Calculated properties

monoclinic HfO2, complex of interstitial O and interstitial O, charge -1, spin 1/2, about C1 symmetry, nucleus: Hf with 8 O at 2.06 to 2.31 Å, 2.09 Å from the atom with the most spin by DD-PBE0 on HSE06 geometries (remark: this charge is never the stable one; the isotropic part lacks core polarization) → isotropic component of the ¹⁷⁷Hf hyperfine tensor -27.2 MHz, axial part (A∥ − A_iso)/2 of the ¹⁷⁷Hf hyperfine tensor -0.60 MHz
InAs (F-43m) with Mg replacing 1.56% of the In atoms (2.8×10²⁰ cm⁻³), ordered doping with neutral centers, lattice parameters constrained to undoped r2SCAN+rVV10 values, excluding spin-orbit coupling by TASK on r²SCAN geometries (remark: the same calculation in HSE06 missed its lab check) → calculated shift in bandgap energy from the undoped to the doped crystal (host-like band edges) 0.040 eV
Cd on W's site in free-standing monolayer 2H-WSe2 by HSE06 hybrid DFT (remark: a lower bound, as the guest's own compounds aren't counted; not checked against measurements) → formation energy of the neutral defect (W-rich, Cd from hcp Cd) 4.99 eV, formation energy of the neutral defect (Se-rich, Cd from hcp Cd) 3.05 eV
amorphous Si3N4 with 4.3 NH2 and 4.3 NH per nm², reaction C2H3O2* + H* → CH4 + CO2* at a full inhibitor layer of acetic acid (bound by AcOH + NH2* → C2H3O2* + NH3; 4.3 per nm²), 1.16 nm² cell by transition-state theory on ωB97M-V//r²SCAN+rVV10 (remark: r2SCAN+rVV10 missed its lab check on layers' densities and losses; its edge-sharing tetrahedra may be unusually reactive; one patch of a glass that a learned potential made; the slab has a lower form; with estimated vibrations) → log10 of the forward reaction rate constant in s⁻¹, T = 250 °C -25.5
CHC* dissociation into CH* and C* on the Co/Si-terminated CoSi2(110) surface by r²SCAN+rVV10//rev-vdW-DF2 (remark: not checked against measurements) → ΔE of reaction with adsorbates at infinite separation -0.05 eV
wurtzite AlN with Ge on 6.25% of the cation sites and compensating vacancies on 2.08% of the cation sites, stress-free, one quasi-random Al44Ge3N48 cell, uniform polarization reversal through the layered hexagonal structure by GGA-PBEsol (remark: the same calculation in r2SCAN+rVV10 missed its lab check; real films switch at far lower fields) → intrinsic coercive field from the maximum slope of the switching path, forward 26.9 MV/cm, intrinsic coercive field from the maximum slope of the switching path, backward 26.8 MV/cm
CHOH(ads) → COH(ads) + H(ads) on Si-terminated Mo3Si(110) by rev-vdW-DF2 (remark: not checked against measurements) → ΔE of reaction with adsorbates at infinite separation 0.47 eV
gas-phase dissociation SiH3(CH2Ph) → SiH3 + CH2Ph by B2GP-PLYP-D3(BJ)//ωB97X-D3(BJ) (remark: not checked against measurements; spin-contaminated) → bond dissociation energy at 0 K 3.30 eV
reduced-density amorphous InGaZnO4 (ρ = 4.75 g cm⁻³), O atom (bonded to 3 In and 1 Ga at 1.94 to 2.24 Å), quenched structure 5, no defects by r²SCAN with semicore states (remark: such values missed their lab check; a learned potential made the glass; the sign means little, as η is near 1) → ¹⁷O quadrupolar coupling constant C_Q 2.34 MHz
cluster of 6 Co atoms on the bare MgO(100) surface, most stable three-dimensional or standing geometry by r²SCAN+rVV10 → shortest Co-Co internuclear distance in the cluster 2.17 Å, d_min(O_surf) 1.91 Å, net Bader charge of the cluster -0.34 e, Hirshfeld net spin population N↑ − N↓ of the cluster 12.0 μB, cluster–substrate binding energy excluding the relaxation of the detached cluster (positive = bound) 4.12 eV
hydroxylated α-cristobalite SiO2(101) (single silanols, 4.9 OH/nm²), F atom (in F4H2NW; bonded to W; accepting 2 H bonds from O; one of 4 alike) of the adsorbed product of the step O-WF5* + NH3 → O-WF4(NH2)* + HF (earlier: WF6 binds at O-H and loses F as HF), adsorbed at a surface density of 0.61 × 10¹⁴ per cm² by r²SCAN ΔSCF on r²SCAN+rVV10 geometries (remark: its lab check passed, but had no case like this; the product may have lower forms) → F 1s core ionization energy (relative to the vacuum level of the surface with no adsorbate, calibrated using one experimental peak) 691.35 eV
free-standing (101) slab of tetragonal (P42/nmc) HfO2 with 6 cation layers, indexed to lattice parameters 3.6, 3.6 and 5.2 Å, clean slab, each 45 Å² surface cell containing 1 O vacancy and 2 Gd on outermost-layer Hf sites by one-shot HSE06 on r²SCAN+rVV10 orbitals and geometries (remark: not checked against measurements; the doped film is only metastable) → solution energy with chemical potentials set by bixbyite-type Gd2O3 and m-HfO2 -0.975 eV per Gd
the reaction Ru(PhEt)* → Ru(cyclo[C(CHCH3)CHCHCHCHCH])* + H* on Ru(10-11), PhEt: ethylbenzene by harmonic transition-state theory on optB88-vdW//rev-vdW-DF2 (remark: the same calculation in rev-vdW-DF2 missed its lab check on barriers) → log10 of the forward rate coefficient in s⁻¹ at 200 °C 7.3, log10 of the forward rate coefficient in s⁻¹ at 300 °C 8.3, log10 of the forward rate coefficient in s⁻¹ at 400 °C 9.0, log10 of the reverse reaction rate per site in s⁻¹ at unit coverages and 300 °C 2.0
gas-phase dissociative ionization e⁻ + HfCl4(NMe3) → HfCl4 + NMe3⁺ + 2 e⁻ by ωB97M-V//ωB97X-D3(BJ) (remark: not checked against measurements) → thermochemical threshold at 0 K 8.83 eV
gas-phase dissociative ionization e⁻ + TaCl4(NHtBu) → TaCl3(NHtBu) + Cl⁺ + 2 e⁻ by B2GP-PLYP-D3(BJ)//ωB97X-D3(BJ) (remark: not checked against measurements) → thermochemical threshold at 0 K 16.72 eV
the reaction Ni(Me-amd)* → Ni* + Me-amd* on Al/Ni-terminated NiAl(110), Me-amd: N,N'-dimethylacetamidinate by harmonic transition-state theory on RPBE//rev-vdW-DF2 (remark: the saddle has no imaginary mode on a rigid slab) → log10 of the forward rate coefficient in s⁻¹ at 200 °C 3.9, log10 of the forward rate coefficient in s⁻¹ at 300 °C 5.3, log10 of the forward rate coefficient in s⁻¹ at 400 °C 6.4, log10 of the reverse reaction rate per site in s⁻¹ at unit coverages and 300 °C 8.4